At the TASK on r2SCAN geometries level, InGaZnO4 (R3m) with Nb on 6.25% of the Zn sites (7.7×10²⁰ cm⁻³) (crystal with Ga and Zn in separate layers, periodic array of neutral dopants, at the undoped r2SCAN lattice, no spin-orbit coupling) (remark: not checked against measurements; dopant states pin the Fermi level, so the carrier count is an estimate) shows a mean energy of the lowest majority-spin Nb d level in the conduction band (above the valence band edge) of 3.72 eV, a bottom of the lowest majority-spin Nb d level in the conduction band (above the valence band edge) of 3.71 eV, a top of the lowest majority-spin Nb d level in the conduction band (above the valence band edge) of 3.72 eV, an occupation of the lowest majority-spin Nb d state in the CB of 89 % and a share on Nb of the lowest majority-spin Nb d level in the conduction band of 77 %.

According to LAK on r2SCAN geometries, InGaZnO₄ (R3m) containing 1.4×10²¹ cm⁻³ of Nb_Zn defects (11.1% of Zn sites) (crystal with Ga and Zn in separate layers, periodic array of neutral dopants, at the undoped r2SCAN lattice, no spin-orbit coupling) (remark: not checked against measurements) has a mean energy of the lowest majority-spin Nb d level in the conduction band (above the valence band edge) of 3.30 eV, a bottom of the lowest majority-spin Nb d level in the conduction band (above the valence band edge) of 3.23 eV, a top of the lowest majority-spin Nb d level in the conduction band (above the valence band edge) of 3.41 eV, an occupation of the lowest majority-spin Nb d state in the CB of 96 % and a share on Nb of the lowest majority-spin Nb d level in the conduction band of 76 %.